Calculated properties

Ag4Cu5O10 in P-1; r²SCAN; atomic volume 12.3 A^3/atom
Li2C2O4·8H2O in P-1; r2SCAN+rVV10; atomic volume 7.2 A^3/atom